DFT results

Within DFT (r2SCAN), RuNi₅Nb₄Ti₂ (space group I4mm) (remark: doubtful: the cell and its end members may not have kept one structure) is found to have a mixing energy relative to TiNb₂Ru₃ and TiNb₂Ni₃ in the P4/mmm structure of -4.649 meV per atom.